Neutral interstitial Ne (Neᵢ) in hexagonal TiTaAlC (space group #187) (32-atom cell) was studied in r2SCAN, where its N(E) within ~0.4 eV of E_F equals 0.307 states/eV per atom.